[rev-vdW-DF2] HP3-SiS₂: electron effective mass = 0.45 m_e
[PET-OMat-S (machine-learned potential)] Co4HfZrSi4 in Cmmm, +1.5% biaxial strain in the (001) plane: V/N = 13.7 Å3/atom
[PBEsol] rhombohedral NdOF in R-3m, -4.5% biaxial strain in the (0001) plane, other dimensions held: average nearest-neighbor distance = 2.303 Å, distance from oxygen to the closest atom in its first coordination shell = 2.251 Å, longest center-to-vertex distance in the O coordination polyhedron = 2.318 Å
[SCAN] monoclinic Mg₄HfSiO₈ in No. 12, under uniaxial strain of -1% in the [010] direction: energy difference ΔE with respect to the unstrained lattice = 0.673 meV/atom, tension-positive uniaxial stress = -1.877 GPa
[PBE] orthorhombic GaB₂As₃ in No. 44, (001) biaxial strain, ε = +1% (remark: without LO-TO splitting): maximum zone-center phonon frequency (no LO-TO splitting) = 616 cm-1
[PBEsol] rhombohedral RuNi in No. 166: DOS within ~0.2 eV of EF = 1.334 states/eV per atom, mean Fermi velocity ⟨vF⟩ = 3.613 10⁵ m/s
[rev-vdW-DF2] monoclinic ZnSn₂GeO₄ in No. 8, at 8 GPa: unit cell dimension a = 4.646 Å, cell parameter along the b axis = 4.441 Å, length of lattice vector c = 10.72 Å, density = 6.814 g/cm³, average nearest-neighbor distance = 2.026 Å, distance from tin to the closest atom in its first coordination shell = 2.071 Å
[PBE+D3(BJ)] MoReS2Se2 in P3m1: V/N = 18.2 Å3/atom
[MACE-MPA-0 (machine-learned potential)] rhombohedral TiInO₃ in No. 161: bulk modulus B0 = 156 GPa
[CHGNet 0.3.0 (machine-learned potential)] Ag2Cu2PF in P4mm, at 10 GPa (remark: doubtful: it relaxed to a cell whose proportions differ from the given one's by over 8%): V/N = 13.2 Å3/atom
[PBEsol] CaHgC2O6 in R-3 (remark: without LO-TO splitting): maximum zone-center phonon frequency (no LO-TO splitting) = 1375 cm-1
[PBEsol] tetragonal KMgYN₂ in No. 115, at 2 GPa: hole effective mass mh* harmonically averaged over directions = 2.496 m_e
[PBE] cubic Mg₄Se₃S in No. 221: unit cell dimension a = 5.438 Å, density = 3.781 g/cm³, average nearest-neighbor distance = 2.719 Å, distance from selenium to the closest atom in its first coordination shell = 2.719 Å, longest center-to-vertex distance in the Se coordination polyhedron = 2.719 Å
[PBE] La2ZnZr3O10 in I-4m2: V/N = 14.5 Å3/atom
[PBE] orthorhombic MgAuP in No. 62: V/N = 17.9 Å3/atom
[PBEsol] rhombohedral MgCdTe₂ in No. 160, (0001) biaxial strain, ε = +1.5%: V/N = 34.4 Å3/atom